DFT results

- AuGaSe2(1 0 1) slab in P4_2/m, slab thickness = 4.4 Å: HSE06 theoretical bandgap energy 3.00 eV